Simulation summary

Mg1 Si23 (Pm-3n, cubic), temperature: 1200
functional: PET-MAD, by classical dynamics
mean linear thermal expansion coefficient from 300 to 1200 K by molecular dynamics with a universal interatomic potential: 6.5 10⁻⁶/K

Ca1 Pd2 Sc1 (P4/mmm, tetragonal), temperature: 1200
functional: PET-MAD, by classical dynamics
mean linear thermal expansion coefficient from 300 to 1200 K by molecular dynamics with a universal interatomic potential: 17.5 10⁻⁶/K